Simulation summary

HISS run on ZnAl2O4 spinel in Fd-3m, Cd substituting for Zn, 1 in 8 finished: computed widest gap near the Fermi level = 6.846 eV, computed gap between filled and empty levels = 6.846 eV
DFT-HSE06 run on calcium indium germanide (CaIn2Ge2) in P-3m1, No. 164, La_Ca center, site fraction 1/6 finished: substitution energy = -0.59 eV
optB88-vdW run on TiCuAl5 in R3m finished: density of states within about 0.4 eV of the Fermi level = 0.584 states/eV per atom
DFT-PBEsol run on CaAu4Cd2 in I4/mmm, (100) surface, 7.1 Å film finished: surface energy = 1.08 J/m2